| crystal | system | method | remark | C_Q (e²qQ/h) of ¹⁷O [MHz] |
|---|---|---|---|---|
| low-density amorphous InGaZnO4 (5.53 g/cm³) | O atom (bonded to 2 In and 1 Ga; 3.81 Å from the defect) at an O vacancy holding two H (charge +2; as one H on metal and a hydroxyl; the missing O was bonded to 2 In, 1 Ga and 1 Zn; nearest metals Ga at 1.7 Å, Zn at 2.0 Å, In at 2.6 Å, In at 2.9 Å and Ga at 3.1 Å) | HSE06 on r2SCAN geometries | such values missed their lab check; a learned potential made the glass | 5.10 |